Computed values

At the PBE level, θ-TaN (P-6m2) shows a ρ of 14.82 g/cm3, an E_hull (compound itself excluded from the hull) of 31 meV atom⁻¹, an E_coh of 7.84 eV per atom and an electronic density of states at the Fermi level N(EF) of 0.03 per eV per atom. Experiment gives TaN (hexagonal, P-62m) a cohesive energy of 7.8 eV per atom (atomization enthalpy at 298 K, thermochemical cycle). Experiment gives TaN (ε, hexagonal, P-62m) a density of 13800 kg/m³.

According to PBE, TmMg3 (C2/m) has a volume per atom of 24.7 Å³/atom.

At the PBE level, RbNiBr3 (P6_3/mmc) shows a formation enthalpy of -0.95 eV per atom.

At the r2SCAN+U level, Rb2CrCl2F4 (I4/mmm) shows a volume per atom of 20.6 Å³/atom.

At the r²SCAN level, CsZr2Se6 (Immm) shows a volume per atom of 27.1 Å³/atom.

According to r2SCAN+rVV10, In2Po2Te (Cc) has a rigidity modulus of 11.9 GPa and a Young's modulus of 30.7 GPa.

According to r²SCAN, Cr2BeB6 (P6/mmm) has a ρ of 4.31 g/cm3, an E_hull (compound itself excluded from the hull) of 81 meV atom⁻¹, an E_coh of 5.51 eV per atom and an electronic density of states at the Fermi level N(EF) of 0.21 per eV per atom.

At the r²SCAN level, TaCrReB6 (P3m1) (no spin) shows a ρ of 10.08 g/cm3, an E_coh of 6.70 eV per atom and an electronic density of states at the Fermi level N(EF) of 0.29 per eV per atom.

At the r²SCAN level, ThRh (Cmcm) shows a volume per atom of 23.2 Å³/atom.

At the r2SCAN+rVV10 level, KLiMg2As2 (P4/nmm) shows a ρ of 2.94 g/cm3, an E_hull (compound itself excluded from the hull) of 14 meV atom⁻¹ and an E_coh of 2.90 eV per atom.

At the r²SCAN level, PtCuBe2 (P4/mmm) shows a formation enthalpy of -0.42 eV per atom.

At the PBE level, Be2Mo3N4 (P-3m1) shows a formation enthalpy of -0.48 eV per atom.